Simulation summary

crystal	system	theory	remark	result
out-diffusion of oxygen at the (110) face of tungsten	weakest-bound O_ads of 6 per cell (10.5 atoms nm⁻²), starting 2.15–4.3 Å below the surface and ending in the first 2.15 Å below it, both at minimum-energy sites, coadsorbates staying on the surface	rev-vdW-DF2	not checked against measurements; not the effective barrier, as the route passes a lower minimum that would trap the atom	transition-state energy relative to the initial state, excluding zero-point energy 0.66 eV
bilayer of GaSe-type Ga2SSe (S-Ga-Ga-Se from the bottom) on GaS sliding from AbbA BaaB to AbbA CbbC stacking	stacking listed bottom to top, anions in uppercase, layers strained to a common in-plane lattice constant	optB86b-vdW	not checked against measurements; sensitive to the choice of valence shells	interlayer binding energy (in AbbA CbbC stacking) 19.01 meV/Å²; energy barrier for interlayer sliding away from AbbA CbbC stacking 15.16 meV per unit cell; sliding barrier per area (out of AbbA CbbC stacking) 1.324 meV/Å²; sliding barrier out of AbbA BaaB stacking 13.20 meV per unit cell; peak interlayer shear stress (out of AbbA CbbC stacking) 321 MPa